Simulation summary

compound  space group  case  method  result
GeSeS  Pmmn  -  r2SCAN+D4 with independent particles and HSE06's gap  polarization-dependent absorption edge shift 0.92 eV; theoretical maximum solar cell efficiency for a film 500 nm thick 15.3 %; high-frequency dielectric constant ε_∞ in the independent-particle approximation 6.51; α at λ = 589 nm 1.17 per μm
Ba2AlTaO6  #225  -  r2SCAN  modulus of elasticity in shear 105 GPa; elastic modulus 264 GPa
PtSn2O6  #136  temperature: 300, mass of: Pt, mass: 72.6  Boltzmann equation in r2SCAN, with Pt's mass set to 72.6  κ_l,avg (300 K, BTE, r2SCAN, mass of one element modified) 30.89 W/(m K); largest eigenvalue of κ_lat (r2SCAN, phonon BTE, T = 300 K, one element's mass altered) 35.95 W/(m K); smallest principal component of the lattice thermal conductivity tensor at 300 K from the Boltzmann transport equation with r²SCAN and a modified mass for one element 28.36 W/(m K); lattice thermal conductivity anisotropy κ_max/κ_min at 300 K with one element's mass changed (BTE, r2SCAN) 1.27; κ_lat (avg., isotopically pure, 300 K, r2SCAN-BTE, mass of one element modified) 32.42 W/(m K); r²SCAN BTE mode-averaged phonon linewidth normalized by frequency at 300 K with mass substitution on one element 0.62 %
Sr2HfZrSe2S4  P21/m  -  r2SCANh  calculated direct gap E_g^dir 1.24 eV; calculated density 5.03 g/cm³